{"compound": "CoNiAgAl3", "space_group": "P4mm", "method": "HSE06 hybrid DFT", "calculated band gap [eV]": 0.00}
{"compound": "Na2Nb2Se3S", "space_group": "P3m1", "method": "HSE06 hybrid DFT", "calculated band gap [eV]": 0.99}
{"compound": "AuCoS2", "space_group": "P6_3/mmc", "method": "B3PW91", "calculated band gap [eV]": 1.52}
{"compound": "Cd2Mg5S7", "space_group": "R3m", "method": "HSE06 hybrid DFT", "calculated band gap [eV]": 3.18}
{"compound": "Sn3Ge2Si7", "space_group": "P3m1", "system": "+2% biaxial strain in the (11-20) plane", "method": "HSE06 hybrid DFT", "calculated band gap [eV]": 0.50}
{"compound": "Cd2FeHgTe4", "space_group": "Pmm2", "system": "+0.75% [010] uniaxial strain", "method": "HSE06 hybrid DFT", "calculated band gap [eV]": 1.46}
{"compound": "Hf2TiS6", "space_group": "C2/m", "system": "same cell size and shape as Hf2TiSe6", "method": "DFT-LDA", "calculated band gap [eV]": 0.54}
{"compound": "Bi5SbS4Te5", "space_group": "P3m1", "system": "under biaxial strain of +1% in the (0001) plane", "method": "HSE06+D3", "calculated band gap [eV]": 0.57}
{"compound": "CeAuOS", "space_group": "Cmme", "method": "LDA+U+SOC", "calculated band gap [eV]": 0.00}
{"compound": "VNb5Sn2", "space_group": "P-4m2", "system": "under biaxial strain of -0.8% in the (100) plane", "method": "r2SCAN meta-GGA", "calculated band gap [eV]": 0.00}
{"compound": "C12H6N2O2S2", "space_group": "P2_1/c", "system": "pressure: 2 GPa", "method": "r2SCAN0", "calculated band gap [eV]": 2.29}
{"compound": "Pb2MgSn2S5", "space_group": "R-3m", "method": "HSE06 hybrid DFT", "calculated band gap [eV]": 0.30}
{"compound": "Li2HgSnS2Te2", "space_group": "C2", "method": "HSE06 hybrid DFT", "calculated band gap [eV]": 1.89}
{"compound": "AlGa4NSb4", "space_group": "R3m", "method": "r2SCAN meta-GGA", "calculated band gap [eV]": 0.00}
{"compound": "MgBi2O4", "space_group": "C2/m", "system": "pressure: 4.5 GPa", "method": "r2SCAN0+SOC", "calculated band gap [eV]": 3.84}
{"compound": "ordered Sc0.8Ga0.2N", "space_group": "I-4m2", "method": "HSE06 hybrid DFT", "calculated band gap [eV]": 3.39}
{"compound": "Cr3B4", "space_group": "Immm", "system": "-0.8% uniaxial strain along [001]", "method": "r2SCAN meta-GGA", "calculated band gap [eV]": 0.00, "measured": "unstrained Cr3B4 (Immm): band gap = 0 eV (metallic, no gap)"}
{"compound": "Sc2Se3", "space_group": "Fddd", "method": "optB88-vdW", "calculated band gap [eV]": 0.64, "measured": "band gap = 2.13 eV"}
{"compound": "Nb6GaSn", "space_group": "Pm-3", "system": "same cell size and shape as Nb6GaGe", "method": "DFT-LDA", "calculated band gap [eV]": 0.00}
{"compound": "Pb3F4Br2", "space_group": "P-3m1", "method": "vdW-DF-cx", "calculated band gap [eV]": 3.49}
{"compound": "Ti2Ru2CoCuAl2", "space_group": "P-4m2", "system": "P-4m2 order with 67% unlike pairs", "method": "HSE06 hybrid DFT", "calculated band gap [eV]": 0.00}
{"compound": "ordered Ti0.25Zr0.75O2", "space_group": "P-4m2", "system": "same cell size and shape as HfZr3O8", "method": "GGA-PBEsol", "calculated band gap [eV]": 2.13}
{"compound": "CO2", "space_group": "P4_2/mnm", "method": "HSE06+D3", "calculated band gap [eV]": 8.32}
{"compound": "MgPb3SnTe5", "space_group": "R-3m", "system": "R3m ordering, 14% unlike pairs", "method": "HSE06 hybrid DFT", "calculated band gap [eV]": 0.78}